DFT results

Task: estimate the LDA result for a neutral V_Se center in MnBi2Se2Te2 (space group R-3m) (supercell size: 28 atoms).
Answer: net magnetic moment of the simulation cell (spin only) 20 μB and largest local spin magnetic moment μ_spin 4.689 μB

Q: What does HSE06@PBE give for Zn6S4SeTe (space group P3m1)?
A: The calculated widest band gap in the vicinity of the Fermi level is 1.097 eV and the calculated E_gap (HOMO-LUMO) is 1.097 eV.

Task: estimate the LDA result for Sn2GeSeTe2(11-20) (space group P3m1) (8.5 Å slab).
Answer: E_vac − E_CBM 4.27 eV

Q: What does AM05 give for Nb2O5 (space group Pbam)?
A: The calculated widest band gap in the vicinity of the Fermi level is 2.523 eV and the calculated E_gap (HOMO-LUMO) is 2.523 eV.
Experiment gives Nb2O5 (amorphous) a band gap of 3.4 eV.

Q: What does PBE+D3(BJ) give for a sheet of α-SnO (space group P4/nmm) (1 layer)?
A: The ionization potential is 5.39 eV.
When SnO (P4/nmm) is measured, the ionisation energy is 4.65 eV (film, p-type, measured in air, photoelectron spectroscopy in air).

Task: estimate the GGA-PBE result for the (11-20) surface of NbMoN2 (space group P-6m2) (5.9 Å film).
Answer: work function φ 3.99 eV

Q: What does GGA-PBE give for MgZn2O3 (space group Cm) (remark: doubtful: it includes the strain energy of another functional's geometry)?
A: The ΔEf is -1.76 eV per atom.

Q: What does rev-vdW-DF2 give for a 2D slab of Pb4SSe2Te (space group Cm) (2 layers thick)?
A: The cleavage energy Ecl is 0.44 J m⁻².

Q: What does r²SCAN give for the (11-20) surface of CSi3 (space group R3m) (8.5 Å film)?
A: The DOS near EF (about ±0.2 eV) is 0.213 states/eV per atom.

Task: estimate the r²SCAN result for a neutral V_Li center in LiNO3 (space group R-3c) (supercell size: 30 atoms).
Answer: calculated widest band gap in the vicinity of the Fermi level 3.607 eV and calculated E_gap (HOMO-LUMO) 0.000 eV

Q: What does GGA-PBEsol give for a neutral Ta vacancy in Ta2O5 (space group Cmmm) (28-atom cell, O-rich)?
A: The formation energy is 3.41 eV.

Q: What does GGA-PBEsol give for ZrTi4N5 (space group I4/m) (remark: doubtful: it includes the strain energy of another functional's geometry)?
A: The ΔEf is -1.91 eV per atom.

Q: What does r²SCAN give for CdHgS2(1 0 0) (space group Pmn21) (4.2 Å slab)?
A: The E_vac − E_CBM is 3.93 eV.

Q: What does GGA-PBEsol give for the (110) surface of Nb2RuPt (space group P4/mmm) (6.0 Å film)?
A: The E_surf is 2.61 J m⁻².

Q: What does PBE+D3(BJ) give for MgCu2SnSe4(1 0 0) (space group C2/m) (12.6 Å slab)?
A: The DOS near EF (about ±0.2 eV) is 0.391 states/eV per atom.

Q: What does GGA-PBE give for InGa2Al2As5 (space group R3m)?
A: The lattice constant a is 4.122 angstrom, the lattice parameter c is 50.53 angstrom, the volumetric mass density is 4.575 g/cc, the ⟨dNN⟩ is 2.498 angstrom and the shortest interatomic distance d_min is 2.479 angstrom.

Q: What does GGA-PBE give for a neutral V_Co center in cubic Laves phase NbCo2 (supercell size: 24 atoms) (remark: doubtful: the average over energy may be far from the value at the Fermi level itself, and can even change the other way)?
A: The DOS near EF (about ±0.4 eV) is 1.609 states/eV per atom.

Q: What does GGA-PBE give for a neutral Cu vacancy (site 2 of 2) in MgCu2SnTe4 (space group I-4) (32-atom cell, from the pure elements)?
A: The formation energy is 0.51 eV.

Q: What does r²SCAN give for TaNbAsP(1 0 0) (space group Imm2) (10.1 Å slab)?
A: The DOS near EF (about ±0.2 eV) is 0.467 states/eV per atom.

Q: What does GGA-PBE give for TiNbGeSi3 (space group C222) (remark: doubtful: it includes the strain energy of another functional's geometry)?
A: The ΔEf is -0.49 eV per atom.

Task: estimate the GGA-PBEsol result for a neutral Ta_Sc center in Sc2Ta2Al3 (space group Cmmm) (28-site supercell, all Δμ = 0 relative to the elemental phases).
Answer: formation energy 0.52 eV

Task: estimate the GGA-PBEsol result for O substituting for C (site 2 of 2) in Nb4C3 (space group R-3m) (1 in 12) (remark: doubtful: the average over energy may be far from the value at the Fermi level itself, and can even change the other way).
Answer: DOS near EF (about ±0.4 eV) 0.358 states/eV per atom

Task: estimate the r²SCAN+D3(BJ) result for HfGeZrTiO8 (space group P2).
Answer: G_Hill 55.01 GPa, VRH-averaged elastic modulus E 150.9 GPa, Γ-point frequency of the computational cell's topmost phonon branch 838.5 cm-1, alloy formation enthalpy from the C222 parent compounds Hf2ZrTiO8 and Ge2ZrTiO8 9.290 meV per atom, Voigt-Reuss-Hill Poisson ratio ν_VRH 0.372 and longitudinal sound velocity vl (polycrystalline) 6.838 km s⁻¹

Task: estimate the HSE result for ZnHgSeTe(11-20) (space group R3m) (8.8 Å slab).
Answer: calculated minimum vertical band gap 1.756 eV